DFT results

An O atom (bonded to 1 Si at 1.59 Å and 1 Hf at 2.10 Å with an angle of 127°; 0.6 Å into the amorphous HfO2 from the interface) in a stack of bilayer of a-HfO2 on top of a-SiO2 was studied in PBEsol ΔSCF on HSE06 geometries (remark: atoms' shifts narrowly missed their lab check; one small model of the interface), where its core-level shift (CLS) of O 1s from its mean binding energy at interior sites of the amorphous HfO2 equals 0.11 eV, its initial-state contribution to the O 1s core-level shift relative to the mean line inside the amorphous HfO2 equals -0.51 eV and its final-state screening component of the O 1s XPS shift from the mean line in the bulk-like region of the amorphous HfO2 equals 0.62 eV.